Computed values

RbK2B2Ta3O12 (Amm2) by HSEsol (remark: doubtful: it includes the strain energy of another functional's geometry) => energy of mixing from K3B2Ta3O12 and Rb3B2Ta3O12 in the P-62m structure 0.315 meV/atom